Calculated properties

film of R$\bar{3}$m BaGeF$_6$(11$\bar{2}$0) on P$\bar{3}$m1 HfS$_2$(0001); r2SCAN+rVV10; work of separation 0.210 J/m2; shortest interfacial contact distance 2.90 Å; potential step due to the interface dipole -0.00844 eV
Fm$\bar{3}$m Pd(100)/F$\bar{4}$3m BN(110) Schottky contact; r2SCAN+rVV10 with HSE06 band edges (remark: this method failed a lab check: a barrier's change between two metals on one substrate); n-SBH 3.19 eV; p-SBH 2.60 eV
Pm-3m SrZrO3(110) on F-43m TiNiSn(110); r2SCAN+rVV10 with HSE06 band edges; valence band offset ΔE$_v$ (positive if lower in the substrate) -3.40 eV; conduction band offset ΔE$_c$ (positive if lower in the substrate) 0.849 eV
Pm$\bar{3}$m CsPbCl$_3$(110)/Fd$\bar{3}$m Ge(110) junction, coincidence cell 2; r2SCAN+rVV10 with HSE06 band edges; valence band offset ΔE$_v$ (positive if lower in the substrate) -1.00 eV; conduction band offset ΔE$_c$ (positive if lower in the substrate) -0.120 eV